DFT results

## K2PuSnBr8 (P2/m)
r2SCAN+rVV10 results
shortest Pu–Br distance: 2.77 Å
shortest Sn–Br distance: 2.77 Å
shortest K–Br distance: 3.15 Å